When Na(H2S)(SeH) (C2/m) is calculated with r²SCAN + SOC, the spin splitting of the valence band is 0.00 meV, the k-linear spin-splitting coefficient of the valence band is 0.00 eV Å, the conduction-band spin splitting Δc is 0.00 meV and the spin-splitting parameter α of the conduction band is 0.00 eV Å.
We ran r²SCAN + SOC on CsTlHg2F8 (P2/m) and found that its spin splitting of the valence band is 0.00 meV, its k-linear spin-splitting coefficient of the valence band is 0.00 eV Å, its conduction-band spin splitting Δc is 0.00 meV and its spin-splitting parameter α of the conduction band is 0.00 eV Å.
We ran r²SCAN + SOC on Zr₃Pd₄Bi₂Sb₂ (I4̄2m) and found that its spin splitting of the valence band is 32 meV, its k-linear spin-splitting coefficient of the valence band is 0.56 eV Å, its conduction-band spin splitting Δc is 0.00 meV and its spin-splitting parameter α of the conduction band is 0.10 eV Å.
When Rb₂PoCl₆ (Fm3̄m) is calculated with r²SCAN + SOC, the spin splitting of the valence band is 0.00 meV, the k-linear spin-splitting coefficient of the valence band is 0.00 eV Å, the conduction-band spin splitting Δc is 0.00 meV and the spin-splitting parameter α of the conduction band is 0.00 eV Å.